Simulation summary

amorphous SiO₂ with 4.1 OH/nm², reaction [C2H3O2]* + Hf(MeCp)2Me(OMe) → Me* + [C2H3O2]Hf(MeCp)2(OMe) (Hf(MeCp)2Me(OMe) = methoxo(methyl)bis(methylcyclopentadienyl)hafnium) at a full inhibitor layer of acetic acid (bound by AcOH + OH* → C2H3O2* + H2O; 3.4 per nm²), 1.45 nm² cell; r²SCAN+rVV10 (remark: not checked against measurements; an unconfirmed saddle; one patch of a glass that a learned potential made; the slab has a lower form); ΔE‡ relative to the separated reactants 0.96 eV; Ea from the adsorbed state 1.83 eV
clean Ru(0001) surface, reaction MoO2Cl2 → MoOCl* + O* + Cl* (in which further bonds part too), 1.01 nm² cell; RPBE//r²SCAN+rVV10 (remark: r2SCAN+rVV10 missed its lab check on barriers; a higher saddle may lie on the way; the saddle may be that of another motion); ΔE‡ relative to the separated reactants -0.73 eV
a-Si₃N₄ surface bearing 4.3 NH₂ groups and 4.3 NH groups per nm², reaction N-H* + TiCl4 → N-TiCl3* + HCl at a full inhibitor layer of acetylacetone (enol) (bound by Hacac + NH2* → C5H7O2* + NH3; 3.4 per nm²), less one molecule per cell,, 1.16 nm² cell; HSE06-D3(BJ)//r²SCAN+rVV10 (remark: not checked against measurements; its edge-sharing tetrahedra may be unusually reactive; one patch of a glass that a learned potential made; the slab has a lower form); ΔE‡ relative to the separated reactants 0.93 eV; Ea from the adsorbed state 2.02 eV; reaction energy with the products still adsorbed, referenced to the separated reactants 0.81 eV; ΔEr for non-interacting reactants going to non-interacting products 0.51 eV
amorphous Al₂O₃ with 7.2 OH/nm², reaction Mo(CO)6 → Mo(CO)5* + CO at a full inhibitor layer of benzotriazole (bound by benzotriazole + OH* → C6H4N3* + H2O; 3.6 per nm²), less one molecule per cell,, 1.11 nm² cell; optB88-vdW//r²SCAN+rVV10 (remark: not checked against measurements; one patch of a glass that a learned potential made; the slab has a lower form); ΔE‡ relative to the separated reactants 0.46 eV; Ea from the adsorbed state 1.48 eV; reaction energy with the products still adsorbed, referenced to the separated reactants 0.48 eV; ΔEr for non-interacting reactants going to non-interacting products 0.52 eV